Calculated properties

We ran r²SCAN shifted to the HSE06 gap on Ca2BiNbO6 (space group No. 36) and found that its refractive index extrapolated to infinite wavelength is 1.99, its ε_inf is 3.98, its n(589 nm) is 2.04, its long-wavelength refractive-index anisotropy is 0.094, its double refraction for 589 nm light is 0.103 and its V-number is 30.